First-principles data

- trigonal AlBN2 [#156], neutral N vacancy (next to 1 B), under -1% of biaxial strain in the (0001) plane, 36-atom cell, from the pure elements: r2SCAN meta-GGA (remark: doubtful: it includes the strain energy of another functional's geometry) ΔE_f 4.76 eV